crystal & symmetry & method & result \\
\hline
NaAuSe & I4/mmm, tetragonal & r2SCAN, of the electrons alone, at long wavelengths & linear birefringence 0.430; refraction index 2.117 \\
RbCaAs & P4/nmm, tetragonal & DFT-r2SCAN & V/N 35 Å³ per atom \\
AgGeSbTe$_3$ & P3m1, trigonal & r2SCAN+rVV10 & V/N 27 Å³ per atom \\
PbThSe & P4/nmm, tetragonal & DFT-PBEsol & phonon-limited resistivity along the most conductive direction at room temperature 7.79 μΩ·cm; resistivity anisotropy ρ$_{max}$/ρ$_{min}$ 16.83; resistivity due to phonon scattering at 77 K, calculated with Ziman's formula 2.28 μΩ·cm; relative temperature coefficient of the electron-phonon resistivity, d(ln ρ)/dT, at room temperature 0.35 % per K; electron mean free time in the Drude model at room temperature 20.2 fs; DFT-PBEsol intraband plasma frequency 4.63 eV \\